{"formula": "gas-phase protolysis Pt(CH3)3Cp + HI → Pt(CH3)3I + CpH", "xc": "ωB97X-D3(BJ)", "reaction entropy at 298 K and 1 bar [J/(mol K)]": 35.6, "zero-point contribution to the reaction enthalpy [kJ/mol]": 9.6}
{"formula": "4H-SiC", "sg": "P6_3mc", "case": "magnesium-scandium pair (Mg_Si–Sc_Si), 4H polytype, charge -1, spin 1, on the hexagonal site of Si and the quasi-cubic site of Si, about C1 symmetry, nucleus: Si with 4 C at 1.81 to 1.89 Å, 1.81 Å from the atom with the most spin", "xc": "DD-PBE0 on HSE06 geometries", "remark": "the ground state is unsure; the isotropic part lacks core polarization", "isotropic ²⁹Si hyperfine coupling a [MHz]": 12.1, "axial ²⁹Si hyperfine coupling b (A∥ = a + 2b) [MHz]": 0.22}
{"formula": "*WCl6 + *H → *WCl5 + *HCl on tetragonal WSi2(112), Si-terminated, with 7.2 H/nm² preadsorbed", "case": "surface cell area 1.24 nm²", "xc": "rev-vdW-DF2", "remark": "this method missed its lab check on clean surfaces' barriers; the layer rearranges into a higher form than its reference, and a lower one may exist; a ligand has nearly left the adsorbed molecule", "activation barrier from the separately adsorbed reactants [eV]": 2.06}
{"formula": "RhCl(CO)2(ads) on (Al,Rh)-terminated RhAl(110) with CH3(ads) already present at 5.9 nm⁻²", "case": "surface cell area 1.01 nm²", "xc": "RPBE//rev-vdW-DF2", "remark": "the same calculation in rev-vdW-DF2 missed its lab check on clean surfaces; it may split as it lands", "adsorption energy (negative if bound) [eV]": -0.69}
{"formula": "CN* on Al/Co-terminated CoAl(110) precovered with 14.3 Al*/nm²", "case": "surface cell area 0.91 nm²", "xc": "r2SCAN+rVV10//rev-vdW-DF2", "remark": "the same calculation in rev-vdW-DF2 missed its lab check on clean surfaces; the slab's lower magnetic state isn't used", "formation energy (against CH4(g), NH3(g) and H2(g)) [eV]": 2.31, "change in adsorption energy from the clean surface (positive if weaker) [eV]": 0.57}
{"formula": "cubic Y2O3", "sg": "Ia-3", "case": "Ca on Y's site next to Hf on Y's site, charge +1, spin 1/2, on the Y site with 6 O at a mean 2.28 Å and the Y site with 6 O at a mean 2.28 Å, about C1 symmetry, nucleus: Y with 6 O at 2.17 to 2.53 Å, 2.53 Å from the atom with the most spin", "xc": "PBEsol on HSE06 geometries", "remark": "the isotropic part lacks core polarization", "isotropic ⁸⁹Y hyperfine coupling a [MHz]": 6.24, "axial ⁸⁹Y hyperfine coupling b (A∥ = a + 2b) [MHz]": -1.30}
{"formula": "Si", "sg": "Fd-3m", "case": "substitutional Au on the Si site at the 90° Shockley partial dislocation, Burgers vector 1/6⟨112⟩, line along ⟨110⟩, glide plane (111), core structure: glide set, with the single-period reconstruction, one defect per 15.4 Å of line", "xc": "r²SCAN", "remark": "this method missed its lab check", "binding energy to the dislocation (positive if they attract, charge +1) [eV]": 1.46, "binding energy to the dislocation (positive if they attract, charge -1) [eV]": 1.60}
{"formula": "TiSi", "sg": "Pnma", "case": "freestanding [010]-oriented nanowire, 1.36 nm in diameter,, modeled as a periodic Ti18Si18 cell of 36 atoms", "xc": "PBEsol on rescaled r2SCAN geometries", "remark": "this method missed its lab check on elements' work functions", "work function [eV]": 3.98}
{"formula": "HfO2", "sg": "P42/nmc", "case": "Cd on Hf's site", "xc": "r²SCAN", "Bader charge of the Cd atom (defect charge 0) [e]": 1.39, "Bader charge of the Cd atom (defect charge -2) [e]": 1.36}
{"formula": "(101) surface of α-cristobalite SiO2 with a single-silanol density of 4.9 nm⁻²", "case": "etch step (*O)3SiF + HCl(g) + H2O(g) → (*O)2SiClF + *OH + H2O(g) (HCl breaking the Si-O back bond, with H2O as the proton's relay), 1.63 nm² surface cell", "xc": "r2SCAN+rVV10", "remark": "a proton is already shared or passed in the adsorbed state", "zero-point correction to the activation barrier (from the adsorbed state) [eV]": -0.05, "zero-point correction to the co-adsorption energy of both molecules before reaction [eV]": 0.26}
{"formula": "gaseous Ru(iPrCp)2", "case": "name: bis(isopropylcyclopentadienyl)ruthenium", "xc": "G0W0@ωB97X-D3(BJ)//ωB97X-D3(BJ)", "remark": "not checked against measurements", "binding energy of occupied level 19 (counted from the highest, with levels of like energy grouped) [eV]": 22.2, "binding energy of occupied level 20 (counted from the highest, with levels of like energy grouped) [eV]": 25.0, "binding energy of occupied level 21 (counted from the highest, with levels of like energy grouped) [eV]": 26.7}
{"formula": "Al2O3/cation-terminated In0.5Ga0.5As(001)", "case": "O atom (bonded to 3 Al at 1.77 to 1.80 Å; 2.2 Å from the defect's centre; 2.7 Å into the amorphous Al2O3 from the interface) at an O vacancy (charge +2; 1.7 Å into the amorphous Al2O3 from the interface) in a stack", "xc": "PBEsol ΔSCF on HSE06 geometries", "remark": "atoms' shifts narrowly missed their lab check; one small model of the interface; the alloy is an ordered stand-in", "core-level O 1s binding-energy shift (relative to the mean line inside the amorphous Al2O3 without the defect) [eV]": 1.17, "initial-state part of the O 1s shift (relative to the mean line inside the amorphous Al2O3 without the defect) [eV]": 1.21, "final-state (screening) part of the O 1s shift (relative to the mean line inside the amorphous Al2O3 without the defect) [eV]": -0.04}
{"formula": "HCHO* → HCO* + H* on Ru(0001) precovered with 1.3 cod nm⁻²", "case": "1.59 nm² cell, cod: 1,5-cyclooctadiene", "xc": "optB88-vdW//rev-vdW-DF2", "remark": "the same calculation in rev-vdW-DF2 missed its lab check on clean surfaces' barriers; any barrier to entering the layer is left out", "energy of the transition state relative to the gas-phase reactant [eV]": -1.04}
{"formula": "Pt(111) surface with a 1/4 ML (2×2) oxygen overlayer in fcc hollow sites", "case": "reacted acetic acid (split into C2H3O (on O and Pt) and OH (on Pt)), adsorption density 0.94 nm⁻²", "xc": "r2SCAN on r2SCAN+rVV10 geometries", "remark": "other products may be lower", "work function with the adsorbate [eV]": 5.28}
{"formula": "Hf-site Ge near the a-HfO2/a-SiO2 interface", "case": "at a depth of 0.1 Å in amorphous HfO2 from interface 2, 7-fold coordinated by O", "xc": "r²SCAN", "remark": "one site in one model; includes a wider rearrangement of the stack; involves a charge at which the stack's own anions bond to each other; not converged with the cell's size; the same calculation in HSE06 missed its lab check", "effective correlation energy U (charge +1) [eV]": -1.59}
{"formula": "atomic P on the TiN(100) surface", "case": "lowest-energy site at a coverage of 1.4 P/nm²", "xc": "rev-vdW-DF2", "vibrational frequency of P in the fixed host (lowest of three modes) [cm⁻¹]": 122, "vibrational frequency of P in the fixed host (middle of three modes) [cm⁻¹]": 123, "vibrational frequency of P in the fixed host (highest of three modes) [cm⁻¹]": 421}